Computed values

formula; space group; case; method; remark; γ_surf [J/m^2]
Ca3FeN3; Cmcm; (001) surface, 12.4 Å film; MS1; doubtful: it includes the strain energy of another functional's geometry; 0.81
PdTl2; I4/mcm; (101) surface, 6.5 Å film; PET-OMat-S (machine-learned potential); -; 0.38
ErAgTe2; P-421m, No. 113; (100) surface plane, 3.5 Å thick layer; hybrid DFT (HSE06); doubtful: it includes the strain energy of another functional's geometry; 0.46
LaRuSn3; I4mm, No. 107; (100) surface plane, 4.7 Å thick layer; r2SCAN+SOC; -; 0.92
Ni5Si; P-62m; (10-10) surface, 3.7 Å film; hybrid DFT (HSE06); doubtful: it includes the strain energy of another functional's geometry; 1.41
Hf3Si; I-4, No. 82; (110) surface plane, 7.6 Å thick layer; SevenNet-l3i5 (machine-learned potential); -; 1.59
Cu2SiS3; Fdd2, No. 43; (010) surface plane, 11.0 Å thick layer; DFT-PBEsol; -; 0.48
VMo11; Immm, No. 71; (001) surface plane, 19.8 Å thick layer; DFT-PBEsol; -; 3.11